Computed values

We ran DFT (r2SCAN) on Sr2Zr3N5 [R-3m, No. 166] and found that its ρ is 6.16 g/cm3, its E_hull (compound itself excluded from the hull) is 0 meV/atom, its cohesive energy (E_coh) is 6.11 eV/atom and its DOS(EF) is 0.16 per eV per atom.